When Cr2HfCN2 (space group No. 139) (+4.5% shear deformation between [110] and [001]) is calculated with PBE (remark: not the ground state), the magnetic moment is 0.9 μB per atom. We ran PET-OMAD-S (machine-learned potential) on GeInGa3Te7 (space group No. 156) (remark: doubtful: it includes the strain energy of another functional's geometry) and found that its E_form is -0.2 eV/atom.